Simulation summary

ωB97X-D3(BJ) gives the gas-phase reaction MoO$_{2}$Br$_{2}$ + CH$_{3}$SH → MoO$_{2}$(CH$_{3}$S)Br + HBr a reaction entropy change ΔS at 298 K and a pressure of 1 bar of -8.3 J/(mol K) and a ΣZPE(products) − ΣZPE(reactants) of -4.9 kJ/mol. ωB97X-D3(BJ) predicts that gas-phase oxidative addition of HCl at Rh(hfac)(CO) to form RhH(hfac)Cl(CO) (hfac: hexafluoroacetylacetonate) has a reaction entropy change ΔS at 298 K and a pressure of 1 bar of -144.1 J/(mol K) and a ΣZPE(products) − ΣZPE(reactants) of 9.3 kJ/mol. ωB97X-D3(BJ) predicts that the gas-phase reaction SnClI + HI → SnI$_{2}$ + HCl has a reaction entropy change ΔS at 298 K and a pressure of 1 bar of -9.3 J/(mol K) and a ΣZPE(products) − ΣZPE(reactants) of 2.5 kJ/mol. ωB97X-D3(BJ) gives the abstraction reaction In(CH$_{3}$)$_{3}$ + CF$_{3}$ → In(CH$_{2}$)(CH$_{3}$)$_{2}$ + CHF$_{3}$ in the gas phase a reaction entropy change ΔS at 298 K and a pressure of 1 bar of 0.7 J/(mol K) and a ΣZPE(products) − ΣZPE(reactants) of 1.3 kJ/mol. ωB97X-D3(BJ) predicts that the gas-phase protolysis ScCp2Cl + HCl → ScCpCl2 + CpH has a reaction entropy change ΔS at 298 K and a pressure of 1 bar of 44.9 J/(mol K) and a ΣZPE(products) − ΣZPE(reactants) of 6.7 kJ/mol. ωB97X-D3(BJ) gives the gas-phase reaction HfCp2Cl2 + cyclo[OSiH2OSiH2] → Hf(OSiH2OSiH2(cyclo[CHCHCHCHCH]))CpCl2 (second reactant: a molecular model of a siloxane ring of two Si; surface modeled: silica) a reaction entropy change ΔS at 298 K and a pressure of 1 bar of -140.8 J/(mol K) and a ΣZPE(products) − ΣZPE(reactants) of -2.0 kJ/mol. ωB97X-D3(BJ) predicts that the gas-phase silylation RhCl3 + Si2Cl6 → Rh(SiCl3)Cl2 + SiCl4 (remark: a ground state's spin is unsure) has a reaction entropy change ΔS at 298 K and a pressure of 1 bar of -6.5 J/(mol K) and a ΣZPE(products) − ΣZPE(reactants) of 1.4 kJ/mol. ωB97X-D3(BJ) predicts that the gas-phase abstraction Pt(MeCp)(CH3)3 + NH2 → Pt(cyclo[C(CH2)CHCHCHCH])(CH3)3 + NH3 has a reaction entropy change ΔS at 298 K and a pressure of 1 bar of -0.5 J/(mol K). ωB97X-D3(BJ) gives the abstraction reaction In(CH$_{3}$)$_{3}$ + NH$_{2}$ → In(CH$_{2}$)(CH$_{3}$)$_{2}$ + NH$_{3}$ in the gas phase a reaction entropy change ΔS at 298 K and a pressure of 1 bar of 3.4 J/(mol K) and a ΣZPE(products) − ΣZPE(reactants) of 6.6 kJ/mol. ωB97X-D3(BJ) gives the abstraction reaction TaI$_{5}$ + SiCl$_{3}$ → TaI$_{4}$ + SiCl$_{3}$I in the gas phase a reaction entropy change ΔS at 298 K and a pressure of 1 bar of 1.2 J/(mol K). ωB97X-D3(BJ) predicts that the gas-phase reaction Zr(CH$_{3}$O)$_{3}$Cl + CH$_{3}$OH → Zr(CH$_{3}$O)$_{4}$ + HCl has a reaction entropy change ΔS at 298 K and a pressure of 1 bar of -16.4 J/(mol K) and a ΣZPE(products) − ΣZPE(reactants) of -13.1 kJ/mol. ωB97X-D3(BJ) gives the gas-phase reaction SiH$_{2}$I$_{2}$ + CH$_{3}$C(O)OH → SiHI$_{2}$OC(CH$_{3}$)(O) + H$_{2}$ a reaction entropy change ΔS at 298 K and a pressure of 1 bar of -54.0 J/(mol K) and a ΣZPE(products) − ΣZPE(reactants) of -19.7 kJ/mol.